## a-GaZnO (Ga:Zn = 1:1), O atom (bonded to 1 Ga and 2 Zn at 1.82 to 2.04 Å), no defects, quench #7
r²SCAN with semicore states results
remark: such values missed their lab check; a learned potential made the glass
¹⁷O QCC (C_Q): 5.26 MHz

## SiCl2N(CH3)2* decomposition to N(CH3)2* and SiCl2* over the Si-terminated (210) facet of HfSi (lattice parameters ordered b < c < a)
rev-vdW-DF2 results
remark: not checked against measurements
energy change of the surface reaction, each species adsorbed on its own: 0.38 eV

## isolated (01-11)-oriented La2O3 film with 6 cation layers, taken from the hexagonal P-3m1 structure, p(2×1), on each face 1 sets of 3 O exchanged for 2 N per 55 Å² cell, hkl on a = 3.9, b = 3.9, c = 6.1 Å
r²SCAN+rVV10 results
remark: not checked against measurements
effective co-ordination number of cation layer 1, counting inwards from each face and averaging the two: 4.5
effective co-ordination number of cation layer 2, counting inwards from each face and averaging the two: 6.1
effective co-ordination number of cation layer 3, counting inwards from each face and averaging the two: 5.9

## HZO (Pc, #7), Sc_Hf–V_O center, O site, 2 Hf + 2 Zr neighbours at a mean 2.19 Å, net moment 1 μB at charge 0 and 0 μB at charge -1, metastable form at charge 0
DD-r²SCAN results
(0/-) level relative to the valence band maximum: 4.50 eV
(0/-) level's depth below the conduction band minimum: 1.83 eV

## isolated slab of 6 cation layers cleaved from bulk Fm-3m fluorite CeO2 parallel to (100), surface excess of 1 O per 29 Å² on each side, as peroxo species
HSE06 on r²SCAN+rVV10 geometries results
remark: this method missed its lab check; the k-mesh can miss a band edge
ionisation energy from the bulk band edge (mean of both faces): 8.72 eV

## a-GaZnO (Ga:Zn = 2:1), O atom (bonded to 2 Ga and 1 Zn; 3.64 Å from the defect) at an O vacancy holding two H (charge +2; as one H on metal and a hydroxyl; the missing O was bonded to 2 Ga and 1 Zn; nearest metals Ga at 1.7 Å, Zn at 2.0 Å, Ga at 2.5 Å, Zn at 2.9 Å and Ga at 3.1 Å)
r2SCAN meta-GGA results
remark: not checked against measurements; a learned potential made the glass; includes a lasting rearrangement of the glass; without the cell's charged background, about 0.2 eV higher per unit of positive charge; with the core hole its sign may differ
initial-state O 1s binding energy relative to the average for oxygen in the defect-free film: 0.24 eV
initial-state O 1s core-level shift (CLS) from the same atom's binding energy in the pristine structure: 0.13 eV

## GaN(10-10), with one OH on each top Ga and one H on each top N, after replacing 4.1 OH per nm² by Cl, reaction OH(surface) + HCl(g) → Cl(surface) + H2O(g), 0.99 nm² cell
rev-vdW-DF2//r²SCAN+rVV10 results
remark: not checked against measurements
coverage-averaged reaction energy, 0 → this coverage: -0.47 eV
coverage-averaged reaction energy, 2.0 nm⁻² → this coverage: -0.42 eV

## near-interface O vacancy in Si2N2O/Si(001), at a depth of 1.9 Å in amorphous Si2N2O from interface 1, 2-fold coordinated by Si
r2SCAN meta-GGA results
remark: one site in one model; shallow levels aren't counted
single stable charge state over the full range of E_F in the Si gap: 0.00 e

## ZrCl4 on Cl-precovered Cu(100) c(2×2) (0.5 ML Cl, fourfold hollow sites), 0.99 intact molecules per nm²
r²SCAN+rVV10 results
length of the shortest adsorbate-to-surface Zr-Cl bond: 3.44 Å
largest Zr-Cl bond length change upon adsorption: 0.009 Å

## a-InGaO (In:Ga = 1:1), In atom (bonded to 6 O; 3.54 Å from the defect) at an O vacancy holding two H (charge +2; as one H on metal and a hydroxyl; the missing O was bonded to 2 In and 1 Ga; nearest metals Ga at 1.8 Å, In at 2.3 Å, In at 2.9 Å, In at 3.7 Å and Ga at 3.7 Å)
HSE06 on r²SCAN geometries results
remark: such values missed their lab check, which had only other elements; a learned potential made the glass
C_Q (e²qQ/h) of ¹¹⁵In: 183 MHz

## SiH3N(CH3)2* → N(CH3)2* + SiH3* on Ta-precovered, Si-terminated TaSi2(10-12) (17.7 Ta/nm²), 1.53 nm² surface supercell
harmonic transition-state theory on optB88-vdW//rev-vdW-DF2 results
remark: the same calculation in rev-vdW-DF2 missed its lab check on clean surfaces' barriers; the layer has a lower arrangement that the search missed; may be too fast, as any rise to the separated fragments isn't counted; further bonds break past the saddle
log10 of the reaction probability per gas-surface collision at 300 °C: 0.0

## hydroxyl-terminated alpha-Al2O3(0001) with 5.1 terminal and 5.1 bridging OH groups per square nanometer, surface O atom (bonded to H, and to Si of the adsorbate; accepting an H bond from O, donating an H bond to O; 0.3 Å above the adsorbate-free surface's top heavy atom) beside reacted SiH2Cl2 (split into ClH3OSi (with OH from the slab, with no bond to the surface) and Cl (on Al)), 0.73 nm⁻² coverage
PBEsol ΔSCF on r²SCAN+rVV10 geometries results
remark: its lab check passed, but had no case like this; other products may be lower
O 1s core ionization energy (relative to the vacuum level of the surface with no adsorbate, calibrated using one experimental peak): 537.54 eV
ΔBE(O 1s) vs. the substrate peak: 1.03 eV